First-principles data

NiAl(100) slab with one W atom substituted at the Ni site 1.4 Å below its Al-terminated surface | r²SCAN+rVV10 on rescaled rev-vdW-DF2 geometries (remark: the same calculation in rev-vdW-DF2 missed its lab check on pure metals) | segregation energy (from the like site 4.3 Å deep, negative if this site is favored): -0.89 eV
HfZrO₄ (Pc), nearest-neighbor F_{O}–Y_{Zr} pair, alloy with ordered site occupancies, energetically preferred defect structure taken separately for each charge | DFT-r2SCAN (remark: one charge would lose its carrier to a band; not checked against measurements) | transition level above valence band (0/-2): 4.59 eV | pressure coefficient of the transition level's height above the valence band (0/-2): 13 meV/GPa | pressure coefficient of the transition level's depth below the conduction band (0/-2): 0 meV/GPa
AlN (P6₃mc), Al knock-on, wurtzite, coordinated by 4 N, 192-atom supercell at 0 K, recoil direction about 3° from [0001] and 3° from the direction to a bonded neighbor, impact parameter 0.1 Å with the N atom 1.9 Å ahead, single trajectory at a recoil energy of 106 eV | RPBE on r²SCAN geometries (remark: not checked against measurements) | potential energy over the perfect crystal's (at the trajectory's highest frame): 72.14 eV
Sc-doped antipolar orthorhombic Pbca Hf₀.₂₅Zr₀.₇₅O₂ with 6.25% Sc on the cation sites and 1.56% charge-compensating O vacancies on the O sites, zero stress, one Zr₂₃Hf₇Sc₂O₆₃ special quasirandom structure (SQS) | DFT (LDA) (remark: not checked against measurements) | energy relative to the polar Pca21 phase: -11.3 meV per formula unit
α-cristobalite SiO2(101) with 4.9 single silanols per nm², reaction O-AlEt(OH)* + H2O → O-Al(OH)2* + C2H6 (co-reactant's ligand exchange; following O-H* + AlEt3 → O-AlEt2* + C2H6 and then O-AlEt2* + H2O → O-AlEt(OH)* + C2H6; the grafted Al is bonded to one O and one OH of the surface), 1.63 nm² cell | HSE06-D3(BJ)//r²SCAN+rVV10 with a CCSD(T) cluster correction (remark: not checked against measurements; includes a rearrangement of the surface) | adsorption energy before reaction (negative if bound): -1.03 eV
the aqueous cleavage of the Si-O bond of Si(CH3)2-O in the ring Si(CH3)2O(SiH2O) (a cluster model of a low-k organosilicate) by water (helped by H3PO4), 3 further explicit waters, etchant at 1 mol/L, associative path | ωB97M-V/SMD//B3LYP-D4 (remark: this method missed its lab check; in ωB97M-V/SMD it lies below a neighboring minimum, so is no barrier from that side) | Gibbs energy of the first transition state relative to the separated reactants (Si-O forms, 25 °C): 34.8 kJ/mol
ferroelectric o-phase (Pca21) ZrO₂ (001) layer between two grounded Ru (0001) contacts, monodomain layer 8 cation planes thick, abrupt junctions, hcp Ru strained to be commensurate with it, P taken as the difference from cubic fluorite | r²SCAN+rVV10 (remark: not checked against measurements; the electrode is strained by up to 5.5%) | out-of-plane electric field in the film (negative if it opposes the polarization): 2.7 MV/cm
Nb (Im-3m), isolated 0.7 nm thick (110) slab, thickness: 3 atomic layers, top-side adsorbate: ordered O at 6.4 atoms/nm², temperature: 300 K, transport direction: [001] | PBEsol on rescaled r²SCAN geometries (remark: not checked against measurements) | ballistic conductance per width: 11.8 G₀/nm | ballistic conductance per cross-sectional area: 1.31 ×10¹⁵ S/m² | ratio to the bulk's ballistic conductance per area: 0.665 | ratio to the bulk's conductivity (at the same constant relaxation time): 0.468 | ratio to the clean film's ballistic conductance (along the same crystal direction): 0.721
cassiterite (SnO₂), V_{O}, M_tot = 1 μ_B at q = +1, M_tot = 0 μ_B at q = 0 | DFT-HSE06 (remark: from an extrapolated curve; such values missed their lab check) | relaxation energy (charge 0, from the geometry of charge +1): 0.71 eV | Huang Rhys factor (charge 0, from the geometry of charge +1): 25
amorphous Na2Si2O5, one H2O molecule, at one cell's lowest site, centred 2.28 Å from the nearest atom of the undisturbed glass, closest contact H to O 1.58 Å, at rest | r²SCAN+rVV10 (remark: a learned potential made the glass; bonds of the glass change; for the intact gas, which may also react with the glass) | harmonic wavenumber of the guest with the glass held still (7th highest mode): 360 cm-1 | harmonic wavenumber of the guest with the glass held still (8th highest mode): 200 cm-1 | harmonic wavenumber of the guest with the glass held still (9th highest mode): 180 cm-1
rhombohedral Bi2Te3 (R-3m), interstitial Li | r²SCAN+rVV10 | Bader charge of the Li atom (defect charge +1): 0.89 e
amorphous In-Zn-O with In:Zn = 5:1, In atom (bonded to 5 O; to 6 O without the defect; 3.55 Å from the defect) at an O vacancy (charge +2; the missing O was bonded to 3 In and 1 Zn; nearest metals In at 2.2 Å, In at 2.3 Å, Zn at 2.7 Å, In at 2.7 Å and In at 3.4 Å) | LAK on r²SCAN geometries (remark: such values missed their lab check, which had only other elements; a learned potential made the glass; the sign means little, as η is near 1) | quadrupole coupling C_Q of ¹¹⁵In: -273 MHz
hafnon (HfSiO₄), nearest-neighbor La_{Hf}–Si_{Hf} pair, charge -1, atom: O with 1 Si at 1.60 Å and 1 Hf at 2.11 Å, 2.7 Å from the defect | DFT-r2SCAN | Bader charge of O (ground state): -1.48 e | change in the Bader charge of O (from the perfect crystal): 0.00 e
α-quartz GeO₂ (P3₁21), nearest-neighbor Al_{Ge}–Si_{Ge} pair, charge -1, C1 symmetry, local vibrational mode: the highest of 11, mainly a stretch of O-Si | RPBE at r²SCAN's lattice (remark: its lab check passed, but had no case like this) | harmonic wavenumber: 1052 cm-1
first transition state in the aqueous cleavage of the Si-H bond of SiH(NH2)2-H (a cluster model of hydrogen-rich nitride or polysilazane) by OH⁻, 3 further explicit waters, etchant at 1 mol/L, associative path; at this point: Si-O forms and H transfer | B3LYP-D4/C-PCM | Si-H distance (bond to the leaving group): 1.488 Å | magnitude of the imaginary frequency: 176 cm-1 | Si-O distance (forming bond): 2.255 Å | angle between the forming bond and the bond to the leaving group: 80 degrees
PtAl₂ (Fm-3m), fluorite structure, uniaxial tension along [210], all other stress components relaxed | DFT-r2SCAN (remark: this method missed its lab check; in r2SCAN an instability sets in before the peak) | ideal tensile strength (first peak of the true stress): 27.6 GPa | ratio of the ideal strength to the Young's modulus: 0.242
GaAl7N8 (Cm), Ir on Al's site, an ordered alloy, on the 4b site with 4 N neighbours at a mean 1.89 Å | r²SCAN with HSE06 band edges (remark: spin-orbit coupling matters here, and is left out; less sure for a partly filled d or f shell; the host's gap may be too narrow) | transition level above valence band (-1/-2): 4.41 eV | transition level below conduction band (-1/-2): 0.82 eV
amorphous In-Ga-Zn-O (In:Ga:Zn = 2:3:1), Ga atom (bonded to 4 O at 1.83 to 1.86 Å) (the 3rd highest in coupling of 3 such), quenched, defect-free, sample ID 7 | LAK on r²SCAN geometries (remark: such values missed their lab check; a learned potential made the glass) | quadrupole coupling C_Q of ⁷¹Ga: -7.5 MHz
3-atom manganese cluster on the bare (0001) face of β-Si₃N₄, most stable configuration found, no reaction with the surface | r²SCAN+rVV10 (remark: this method missed its lab check; the surface is metastable, as it has a lower form) | binding energy per atom against isolated adatoms (positive if bound): -0.43 eV | energy to detach one atom as an isolated adatom: 0.07 eV | binding energy per atom against free atoms (positive if bound): 4.06 eV
amorphous In₂O₃ (a-In₂O₃), In atom (bonded to 5 O; 3.96 Å from the defect) at an O vacancy (charge +2; the missing O was bonded to 4 In; nearest metals In at 2.1 Å, In at 2.1 Å, In at 2.6 Å, In at 3.0 Å and In at 3.5 Å) | DFT-r2SCAN (remark: such values missed their lab check, which had only other elements; a learned potential made the glass) | quadrupole coupling C_Q of ¹¹⁵In: -131 MHz | field-gradient asymmetry η: 0.28
Ti₂N (P4₂/mnm), La diffusing by the vacancy mechanism, substituting for Ti, as a complex with a vacant Ti site | DFT-r2SCAN | magnetic moment of La (in the lowest state): 0 μB | relaxation volume (in the lowest state): 4.7 Å³ | shortest La-N distance (in the lowest state): 2.53 Å | shortest La-Ti distance (in the lowest state): 2.72 Å
amorphous HfO2 with 6.7 F per nm², surface Hf atom (bonded to 7 O, and to F of the adsorbate; 3.7 Å below the adsorbate-free surface's top heavy atom) beside intact adsorbed ClF3, coverage 0.84 per nm² | HSE06 ΔSCF on r²SCAN+rVV10 geometries (remark: its lab check passed, but had no case like this; one small patch, and a learned potential made the glass; the surface is metastable, as it has a lower form; partly dissociated, with a bond stretched by over 18%; its calibration, in a metal, may not carry over; at best metastable, as a reacted form is lower; less sure for a transition metal in a compound) | core-level Hf 4f7/2 binding energy (from the vacuum level of the adsorbate-free surface, calibrated to one measured line): 22.50 eV
Y at an Ni site in a-Ni₅₀Ta₅₀, site average | PBEsol on r²SCAN geometries (remark: not checked against measurements; a learned potential made the glass; only 2 sites gave a value) | substitution energy (against bulk Y and bulk Ni): 2.41 eV
α-GeSe (Pnma), vanadium (V, which isn't a vacancy) on Ge's site | r²SCAN+rVV10 with HSE06 band edges (remark: a further charge may be stable; this method missed its lab check) | highest stable charge: 0.00 e